formula	space group	system	theory	cell volume per atom [Å^3/atom]
Co4Ni3Pt3Cu2	I4/mmm	-	PBEsol	11.8
HfPt<sub>3</sub>S<sub>8</sub>	#164	(0001)-plane biaxial strain: -1.5%	optB88-vdW	19.8
CdZn<sub>6</sub>Te<sub>7</sub>	#160	-	PET-OMAD-S (machine-learned potential)	28.8
TiNb<sub>2</sub>Cr	#123	-	MACE-MPA-0 (machine-learned potential)	16.3